DFT results

[transition-state theory on optB88-vdW//r²SCAN+rVV10] bare TiN(100), reaction Co(iPr-amd)2 → C16H33CoN4* + H* (by C-H scission, with the H going to the surface's N; Co(iPr-amd)2 = bis(N,N'-diisopropylacetamidinato)cobalt), 1.78 nm² cell, gas at 10 Pa (remark: r2SCAN+rVV10 missed its lab check on sticking probabilities; the adsorbed molecule has a nearly broken bond): Arrhenius parameter E_a for the rate constant from the adsorbed state at 250 °C = 1.09 eV, log10 of the forward rate constant from the adsorbed state (s⁻¹) at 250 °C = 1.0, log10 of the forward turnover frequency in s⁻¹ at 250 °C, neglecting the reverse reaction = 0.7
[transition-state theory on ωB97M-V//r²SCAN+rVV10] Al2O3 (amorphous, bare surface), reaction [C6H5N]H* + Ru(EtCp)2 → [C6H5N]Ru(EtCp)* + EtCpH (Ru(EtCp)2 = bis(ethylcyclopentadienyl)ruthenium) at a full inhibitor layer of aniline (bound by aniline → C6H6N* + H*; 2.7 per nm²), in-plane cell area 1.11 nm², pressure of the gas 10 Pa (remark: not checked against measurements; an unconfirmed saddle; one patch of a glass that a learned potential made; with estimated vibrations): Arrhenius parameter E_a for the rate constant from the adsorbed state at 250 °C = 4.20 eV, log10 of the forward rate constant from the adsorbed state (s⁻¹) at 250 °C = -26.8, log k_b (base 10, backward reaction, s⁻¹) at 250 °C = -0.4, lg of the reactive collision probability at the surface at 250 °C = -31.2
[transition-state theory on rev-vdW-DF2//r²SCAN+rVV10] bare Cu(111) slab, reaction RuCpEt(CO)2 → Ru(C5H5)Et(CO)* + CO* (RuCpEt(CO)2 = dicarbonyl(cyclopentadienyl)(ethyl)ruthenium) at a full inhibitor layer of butanethiol (bound by BuSH → C4H9S* + ½ H2; 6.1 per nm²), less one molecule per cell,, in-plane cell area 1.48 nm², pressure of the gas 10 Pa (remark: not checked against measurements; with estimated vibrations): Arrhenius parameter E_a for the rate constant from the adsorbed state at 250 °C = 3.10 eV, log10 of the forward rate constant from the adsorbed state (s⁻¹) at 250 °C = -17.7, log k_b (base 10, backward reaction, s⁻¹) at 250 °C = 10.2, log10 of the forward turnover frequency in s⁻¹ at 250 °C, neglecting the reverse reaction = -28.1
[transition-state theory on r²SCAN+rVV10] amorphous HfO2 surface with an OH density of 6.7 nm⁻², reaction O-H* + Hf(NO3)4 → O-Hf(NO3)3* + HNO3 at a full inhibitor layer of aniline (bound by aniline + OH* → C6H6N* + H2O; 4.2 per nm²), less one molecule per cell,, in-plane cell area 1.19 nm², pressure of the gas 10 Pa (remark: not checked against measurements; from a constrained structure, not a true saddle; one patch of a glass that a learned potential made; with estimated vibrations): Arrhenius parameter E_a for the rate constant from the adsorbed state at 250 °C = 0.42 eV, log10 of the attempt frequency for reaction from the adsorbed state in s⁻¹ at 250 °C = 10.1, log10 of the forward rate constant from the adsorbed state (s⁻¹) at 250 °C = 6.0, lg of the reactive collision probability at the surface at 250 °C = -4.8
[transition-state theory on rev-vdW-DF2//r²SCAN+rVV10] amorphous SiO2 with a methylated surface, used as a model of SiOCH, having 2.8 Si-CH3 and 1.4 OH per square nanometer, reaction OH* + PhPO3H2 → C6H6O3P* + H2O (PhPO3H2 = phenylphosphonic acid), in-plane cell area 1.45 nm², pressure of the gas 10 Pa (remark: this method missed its lab check on sticking probabilities; a higher saddle may lie on the way; one patch of a glass that a learned potential made; the slab may have a lower form): Arrhenius parameter E_a for the rate constant from the adsorbed state at 250 °C = 0.97 eV, log10 of the forward rate constant from the adsorbed state (s⁻¹) at 250 °C = 3.0, log k_b (base 10, backward reaction, s⁻¹) at 250 °C = 7.4, lg of the reactive collision probability at the surface at 250 °C = -4.4
[transition-state theory on r²SCAN+rVV10] w-CoO(0001) with a bridging OH density of 5.7 × 10¹⁴ cm⁻² (Co native oxide model), reaction O-H* + HfCp2Me2 → O-Hf(C5H5)2Me* + CH4 (HfCp2Me2 = bis(cyclopentadienyl)dimethylhafnium), in-plane cell area 1.40 nm², pressure of the gas 10 Pa (remark: this method missed its lab check on sticking probabilities; an approximate top, which may be no true saddle; the saddle covers only part of the step): Arrhenius parameter E_a for the rate constant from the adsorbed state at 250 °C = 0.48 eV, log10 of the attempt frequency for reaction from the adsorbed state in s⁻¹ at 250 °C = 11.4, log10 of the forward rate constant from the adsorbed state (s⁻¹) at 250 °C = 6.8, log k_b (base 10, backward reaction, s⁻¹) at 250 °C = -6.0, lg of the reactive collision probability at the surface at 250 °C = -3.6
[transition-state theory on optB88-vdW//r²SCAN+rVV10] bare Mo(110) slab, reaction Mo(cht)(CO)3 → Mo(cht)(CO)2* + CO* (Mo(cht)(CO)3 = tricarbonyl(cycloheptatriene)molybdenum) at a full inhibitor layer of aniline (bound by aniline → C6H6N* + ½ H2; 2.6 per nm²), in-plane cell area 1.54 nm², pressure of the gas 10 Pa (remark: not checked against measurements; from a constrained structure, not a true saddle; its electronic state is in doubt; the top is only an upper limit; the top may be a constrained point on the way into the layer; with estimated vibrations): Arrhenius parameter E_a for the rate constant from the adsorbed state at 250 °C = 2.65 eV, log10 of the forward rate constant from the adsorbed state (s⁻¹) at 250 °C = -15.9
[transition-state theory on optB88-vdW//r²SCAN+rVV10] non-crystalline TiO2 (OH coverage 4.1 nm⁻²) carrying the adduct of O-H* + Mo(cht)(CO)3 → O-Mo(CO)3(cht·H)*, reaction Mo(CO)3(cht·H)* + H2 → Mo(CO)2(cht·H)(H2)* + CO, in-plane cell area 1.46 nm², pressure of the gas 10 Pa (remark: not checked against measurements; a lower path may exist; one patch of a glass that a learned potential made; the ligand could probably leave far faster unaided): Arrhenius parameter E_a for the rate constant from the adsorbed state at 250 °C = 0.90 eV, log10 of the forward rate constant from the adsorbed state (s⁻¹) at 250 °C = 8.5, lg of the reactive collision probability at the surface at 250 °C = -9.9
[transition-state theory on rev-vdW-DF2//r²SCAN+rVV10] bare Ta(110) slab, reaction Ru(EtCp)2 → C14H17Ru* + H* (by C-H scission; Ru(EtCp)2 = bis(ethylcyclopentadienyl)ruthenium), in-plane cell area 1.23 nm², pressure of the gas 10 Pa (remark: this method missed its lab check on sticking probabilities; the adsorbed molecule has a nearly broken bond; with estimated vibrations): Arrhenius parameter E_a for the rate constant from the adsorbed state at 250 °C = 0.83 eV, log10 of the forward rate constant from the adsorbed state (s⁻¹) at 250 °C = 6.1
[transition-state theory on optB88-vdW//r²SCAN+rVV10] bare Ru(0001) slab, reaction Ru(tmm)(CO)3 → Ru(tmm)(CO)2* + CO* (Ru(tmm)(CO)3 = tricarbonyl(trimethylenemethane)ruthenium) at a full inhibitor layer of 1,2-ethanedithiol (bound by ethanedithiol → C2H5S2* + ½ H2; 3.2 per nm²), less one molecule per cell,, in-plane cell area 1.57 nm², pressure of the gas 10 Pa (remark: not checked against measurements; an unconfirmed saddle; other bonds change too; with estimated vibrations): Arrhenius parameter E_a for the rate constant from the adsorbed state at 250 °C = 1.28 eV, log10 of the forward rate constant from the adsorbed state (s⁻¹) at 250 °C = 0.8, log k_b (base 10, backward reaction, s⁻¹) at 250 °C = 4.6, log10 of the forward turnover frequency in s⁻¹ at 250 °C, neglecting the reverse reaction = 0.8
[transition-state theory on optB88-vdW//r²SCAN+rVV10] bare W(110), reaction Ru(tmm)(CO)3 → C7H5O3Ru* + H* (by C-H scission; Ru(tmm)(CO)3 = tricarbonyl(trimethylenemethane)ruthenium) at a full inhibitor layer of butanethiol (bound by BuSH → C4H9S* + ½ H2; 6.1 per nm²), 1.48 nm² cell, gas at 10 Pa (remark: not checked against measurements; a structure isn't fully relaxed; from a constrained structure, not a true saddle; with estimated vibrations): Arrhenius parameter E_a for the rate constant from the adsorbed state at 250 °C = 4.66 eV, log10 of the forward rate constant from the adsorbed state (s⁻¹) at 250 °C = -34.6, lg of the reactive collision probability at the surface at 250 °C = -49.2
[transition-state theory on r²SCAN+rVV10] rutile SnO2(110) with 4.7 nm⁻² terminal OH and 4.7 nm⁻² bridging OH, reaction O-[C3H9Si]* + Hf(NMe2)4 → O-Hf(NMe2)3* + [C3H9Si]NMe2 (Hf(NMe2)4 = tetrakis(dimethylamido)hafnium) at a full inhibitor layer of (dimethylamino)trimethylsilane (bound by SiMe3(NMe2) + H* → SiC3H9* + C2H7N; 2.3 per nm²), in-plane cell area 1.29 nm², pressure of the gas 10 Pa (remark: not checked against measurements; a higher saddle may lie on the way; an unconfirmed saddle; may be too low, as electrons probably enter the slab's coarsely sampled conduction band; other bonds change too; sensitive to the slab's thickness; the true top may be higher; with estimated vibrations): Arrhenius parameter E_a for the rate constant from the adsorbed state at 250 °C = 1.76 eV, log10 of the attempt frequency for reaction from the adsorbed state in s⁻¹ at 250 °C = 9.9, log10 of the forward rate constant from the adsorbed state (s⁻¹) at 250 °C = -7.1, log k_b (base 10, backward reaction, s⁻¹) at 250 °C = -11.4, lg of the reactive collision probability at the surface at 250 °C = -21.6
[transition-state theory on r²SCAN+rVV10] model native oxide of W (amorphous WO3, 4.1 OH per nm²) bearing O-MoCl4* from O-H* + MoCl5 → O-MoCl4* + HCl, reaction MoCl4* + H2 → MoHCl3* + HCl, in-plane cell area 1.46 nm², pressure of the gas 10 Pa (remark: not checked against measurements; one patch of a glass that a learned potential made; the precursor's own reaction is doubtful): Arrhenius parameter E_a for the rate constant from the adsorbed state at 250 °C = 0.94 eV, log10 of the attempt frequency for reaction from the adsorbed state in s⁻¹ at 250 °C = 9.4, log10 of the forward rate constant from the adsorbed state (s⁻¹) at 250 °C = 0.4, log k_b (base 10, backward reaction, s⁻¹) at 250 °C = 11.5, lg of the reactive collision probability at the surface at 250 °C = -11.6
[transition-state theory on optB88-vdW//r²SCAN+rVV10] Si0.5Ge0.5(100)-(2×1) slab with one H adsorbed on each atom of the surface dimers, reaction Ge-H* + Ru(dmbd)(CO)3 → Ge-Ru(CO)3(dmbd·H)* (Ru(dmbd)(CO)3 = tricarbonyl(2,3-dimethylbutadiene)ruthenium), in-plane cell area 1.22 nm², pressure of the gas 10 Pa (remark: r2SCAN+rVV10 missed its lab check on sticking probabilities; one random arrangement of the alloy; the saddle may be that of another motion): Arrhenius parameter E_a for the rate constant from the adsorbed state at 250 °C = 1.26 eV, log10 of the forward rate constant from the adsorbed state (s⁻¹) at 250 °C = 0.3, log k_b (base 10, backward reaction, s⁻¹) at 250 °C = 1.7, log10 of the forward turnover frequency in s⁻¹ at 250 °C, neglecting the reverse reaction = -7.5
[transition-state theory on ωB97M-V//r²SCAN+rVV10] Si(100)-(2×1):NH2,H (one pair per dimer, NH2 confined to one side of the dimer row), reaction N-H* + RuCp2 → N-Ru(C5H5)* + CpH (RuCp2 = bis(cyclopentadienyl)ruthenium), in-plane cell area 1.18 nm², pressure of the gas 10 Pa (remark: r2SCAN+rVV10 missed its lab check on sticking probabilities; a higher saddle may lie on the way; with estimated vibrations): Arrhenius parameter E_a for the rate constant from the adsorbed state at 250 °C = 2.69 eV, log10 of the forward rate constant from the adsorbed state (s⁻¹) at 250 °C = -12.4, log k_b (base 10, backward reaction, s⁻¹) at 250 °C = 7.1, lg of the reactive collision probability at the surface at 250 °C = -22.8
[transition-state theory on rev-vdW-DF2//r²SCAN+rVV10] product state of O-H* + Ru(cymene)(chd) → O-Ru(cymene)(chd·H)* on amorphous Ta2O5 with 4.7 OH per nm², reaction Ru(cymene)(chd·H)* + H2 → RuH(cymene)* + chd·H2, in-plane cell area 1.27 nm², pressure of the gas 10 Pa (remark: not checked against measurements; a higher saddle may lie on the way; a lower path may exist; one patch of a glass that a learned potential made; other bonds change too; the saddle may be that of another motion; the slab has a lower form): Arrhenius parameter E_a for the rate constant from the adsorbed state at 250 °C = 1.07 eV, log10 of the forward rate constant from the adsorbed state (s⁻¹) at 250 °C = 1.5, log k_b (base 10, backward reaction, s⁻¹) at 250 °C = 8.9, lg of the reactive collision probability at the surface at 250 °C = -11.7
[transition-state theory on ωB97M-V//r²SCAN+rVV10] amorphous Si3N4 with 4.3 NH2 and 4.3 NH per nm², reaction N-H* + Ru(tmm)(CO)3 → N-Ru(CO)3(tmm·H)* (Ru(tmm)(CO)3 = tricarbonyl(trimethylenemethane)ruthenium) at a full inhibitor layer of pinacolborane (bound by HBpin + H* → BC6H12O2* + H2; 1.7 per nm²), 1.16 nm² cell, gas at 10 Pa (remark: not checked against measurements; its edge-sharing tetrahedra may be unusually reactive; one patch of a glass that a learned potential made; the slab has a lower form; with estimated vibrations): Arrhenius parameter E_a for the rate constant from the adsorbed state at 250 °C = 1.45 eV, log10 of the forward rate constant from the adsorbed state (s⁻¹) at 250 °C = -0.8, log k_b (base 10, backward reaction, s⁻¹) at 250 °C = 5.9, log10 of the forward turnover frequency in s⁻¹ at 250 °C, neglecting the reverse reaction = -9.0
[transition-state theory on optB88-vdW//r²SCAN+rVV10] clean NiAl(110) surface, reaction BuSH → SBu* + H* (by S-H scission; BuSH = butanethiol), in-plane cell area 0.92 nm², pressure of the gas 10 Pa (remark: r2SCAN+rVV10 missed its lab check on sticking probabilities; an unconfirmed saddle; with estimated vibrations): Arrhenius parameter E_a for the rate constant from the adsorbed state at 250 °C = 0.25 eV, log10 of the forward rate constant from the adsorbed state (s⁻¹) at 250 °C = 10.5, log k_b (base 10, backward reaction, s⁻¹) at 250 °C = 3.7, lg of the reactive collision probability at the surface at 250 °C = -0.2
[transition-state theory on r²SCAN+rVV10] amorphous MoO3 with 4.1 OH per nm² (a model of molybdenum's native oxide), reaction Mo(C6H6)2 → C12H11Mo* + H* (by C-H scission, and then H2O leaves to the gas, taking the surface's OH with it), 1.46 nm² cell, gas at 10 Pa (remark: this method missed its lab check on sticking probabilities; a higher saddle may lie on the way; a lower path may exist; a structure isn't fully relaxed; its electronic state is in doubt; one patch of a glass that a learned potential made; other bonds change too; the path was followed in a higher electronic state): Arrhenius parameter E_a for the rate constant from the adsorbed state at 250 °C = 0.91 eV, log10 of the attempt frequency for reaction from the adsorbed state in s⁻¹ at 250 °C = 15.5, log10 of the forward rate constant from the adsorbed state (s⁻¹) at 250 °C = 6.6, log k_b (base 10, backward reaction, s⁻¹) at 250 °C = 11.2, lg of the reactive collision probability at the surface at 250 °C = 0.0
[transition-state theory on optB88-vdW//r²SCAN+rVV10] bare CoSi2(111) slab with a Si-Co-Si top trilayer, reaction Hf(NMe2)4 → C8H23HfN4* + H* (by C-H scission; Hf(NMe2)4 = tetrakis(dimethylamido)hafnium) at a full inhibitor layer of butanethiol (bound by BuSH → C4H9S* + H*; 3.6 per nm²), less one molecule per cell,, in-plane cell area 1.10 nm², pressure of the gas 10 Pa (remark: not checked against measurements; with estimated vibrations): Arrhenius parameter E_a for the rate constant from the adsorbed state at 250 °C = 1.52 eV, log10 of the forward rate constant from the adsorbed state (s⁻¹) at 250 °C = -8.1, lg of the reactive collision probability at the surface at 250 °C = -15.0
[transition-state theory on r²SCAN+rVV10] bare NiSi(010), in the setting Pnma, whose b is the shortest axis, reaction Mo(CO)6 → MoC5O5* + CO*, 1.13 nm² cell, gas at 10 Pa (remark: this method missed its lab check on sticking probabilities; the slab has a lower form): Arrhenius parameter E_a for the rate constant from the adsorbed state at 250 °C = 1.23 eV, log10 of the attempt frequency for reaction from the adsorbed state in s⁻¹ at 250 °C = 14.9, log10 of the forward rate constant from the adsorbed state (s⁻¹) at 250 °C = 3.1, log k_b (base 10, backward reaction, s⁻¹) at 250 °C = -4.5, log10 of the forward turnover frequency in s⁻¹ at 250 °C, neglecting the reverse reaction = 1.7
[transition-state theory on optB88-vdW//r²SCAN+rVV10] bare Rh(111) slab, reaction Ru(EtCp)2 → C14H17Ru* + H* (by C-H scission; Ru(EtCp)2 = bis(ethylcyclopentadienyl)ruthenium) at a full inhibitor layer of (dimethylamino)trimethylsilane (bound by SiMe3(NMe2) → SiC5H14N* + ½ H2; 2.0 per nm²), less one molecule per cell,, in-plane cell area 0.99 nm², pressure of the gas 10 Pa (remark: not checked against measurements; crowded by its periodic images; its electronic state is in doubt; r2SCAN+rVV10's magnetism here may be an artefact; with estimated vibrations): Arrhenius parameter E_a for the rate constant from the adsorbed state at 250 °C = 0.67 eV, log10 of the forward rate constant from the adsorbed state (s⁻¹) at 250 °C = 6.5